DFT results

At the ωB97X-D3(BJ) level, gaseous GeMe2(OH)2 (name: dihydroxydimethylgermane) shows a Ge-C distance (center to ligand) of 1.933 Å, a Ge-O distance (center to ligand) of 1.787 Å, a C-Ge-C angle of 117 degrees, a smallest C-Ge-O angle of 104 degrees, a largest C-Ge-O angle of 112 degrees and a O-Ge-O angle of 108 degrees. At the ωB97M-V/SMD//B3LYP-D4 with 12 explicit outer waters level, aqueous-phase [AlF(H2O)5]2+ (octahedral, singlet) shows a total intrinsic atomic orbital charge on the outer waters of 0.71 e. According to HSE06//r2SCAN+rVV10, the reaction OH(surface) + HCl(g) → Cl(surface) + H2O(g) on a-InGaZnO4 with surface OH (rearranged structure) after OH → Cl exchange at 5.2 sites/nm² (1.16 nm² cell) (remark: not checked against measurements; a rebuilt layer, which a real surface needn't reach; one patch of a glass that a learned potential made) has a mean reaction energy (from zero up to this coverage) of -0.52 eV and a mean reaction energy (from 3.4 per nm² up to this coverage) of -0.16 eV. According to r2SCAN ΔSCF on r2SCAN+rVV10 geometries, a surface C atom (bonded to 3 H, and to C of the adsorbate; 0.1 Å above the adsorbate-free surface's top heavy atom) beside reacted CO2 (turned into C2H3O2 (with CH3 from the slab, on Si)) on amorphous SiO2 with 4.1 Si-CH3 groups/nm² (coverage 0.69 per nm²) (remark: its lab check passed, but had no case like this; one small patch, and a learned potential made the glass; other products may be lower) has a core-level C 1s binding energy (from the vacuum level of the adsorbate-free surface, calibrated to one measured line) of 290.10 eV. At the GGA-PBEsol level, the band of the N-H stretch of hydrogen-bonded NH bonded to two Si (the lower in wavenumber of 2 such; one mode per cell) at the reacting site after the step N-H* + SiH2I2 → N-SiH2I* + HI on β-Si3N4(0001) with NH2 and NH coverages of 6.0 and 6.0 nm⁻² (1.5 nm² cell) (remark: the product may have lower forms) shows a mean length of the stretching bonds of 1.050 Å. According to CCSD(T) with measured sublimation enthalpies and rev-vdW-DF2's formation energy of the solid, Ni(CO)4(g) + 2 SiH3N(CH3)2(g) → NiSi2(s) + 2 CH3NCH2(g) + 4 CO(g) + 4 H2(g) has a reaction enthalpy at 298 K of 2.97 eV. According to PBEsol ΔSCF on r2SCAN+rVV10 geometries, a surface Al atom (bonded to 4 O, and to O of the adsorbate; 1.7 Å below the adsorbate-free surface's top heavy atom) beside reacted HCOOH (split into CHO2 (on Al) and H (on O)) on amorphous Al2O3 bearing 7.2 OH groups per square nanometer (coverage 0.90 per nm²) (remark: one small patch, and a learned potential made the glass; the surface is metastable, as it has a lower form; its calibration, in a metal, may not carry over; other products may be lower) has a core-level Al 2p3/2 binding energy (from the vacuum level of the adsorbate-free surface, calibrated to one measured line) of 79.50 eV. According to DD-r2SCAN, interstitial F next to interstitial H in monoclinic HfO2 in P21/c (net spin 1 μB at charge -1 and 0 μB at charge -2, in a metastable form at charge -1) (remark: one charge is never the lowest (negative U); the pair isn't bound at some charges; the host also self-traps holes; such values missed their lab check) has an emission width at 0 K (hole capture at charge -2) of 0.57 eV. At the HSE06+rVV10 on r2SCAN+rVV10 geometries level, single Sn atom on freestanding 1H-phase MoSe2 monolayer with both Se atoms removed from each of two neighbouring columns (remark: the same calculation in r2SCAN+rVV10 missed its lab check) shows a binding energy (at its deepest site, against the free atom, positive if bound) of 3.98 eV, an energy relative to the free atom (at the transition state for passing through) of -2.66 eV, an energy relative to an adatom on the pristine sheet (at its deepest site) of -2.87 eV and an energy relative to an adatom on the pristine sheet (at the transition state for passing through) of -1.55 eV. At the RPBE//rev-vdW-DF2 level, H loss from Ta(NH3)I5* to give Ta(NH2)I5* and H* on the N-terminated (10-11) facet of epsilon-TaN (remark: this method puts whole depositions too far uphill) shows a reaction energy (each species adsorbed separately) of -0.97 eV. According to r2SCAN+rVV10 with HSE06 band edges, H substituting for Se (HSe) in α-GeSe (remark: this method missed its lab check on levels) has a zero phonon line (electron capture at charge 0) of 0.74 eV and a relaxation energy (electron capture at charge 0) of 0.76 eV. At the PBE0-D3(BJ)//ωB97X-D3(BJ) level, electron-impact cracking of LuCl3 gas to LuCl2⁺ + Cl + 2e⁻ (remark: not checked against measurements) shows a thermochemical threshold energy at 0 K of 12.10 eV.